Computed values

compound	symmetry	case	functional	net moment [μB/atom]
ScCr₂Ga₄	I4/mmm	(101) facet, slab thickness = 3.9 Å	SOGGA	0.00
FeCo5	Cmmm	(010) surface, 21.0 Å film	GGA-PBEsol	1.80
Fe2Pt	-	(001) film, about 11 Å thick, with Ni for the outermost Fe	r²SCAN	1.78
K₂NaUCl₆	Fm3̄m	-	PBEsol+SOC	0.26
Ba₂SrFe₃O₉	P3̄m1	-	r²SCAN	0.80
CrB-type manganese monoboride	-	(100) facet, slab thickness = 7.3 Å	GGA-PBEsol	0.89
Ti2Pd2Ag	-	(100) film, about 15 Å thick (on the ordered crystal's own axes), with Au for the outermost Pd	HSE	0.32
MgLa2MnO6	R-3	(11-20) surface, 11.0 Å film	GGA-PBEsol	0.30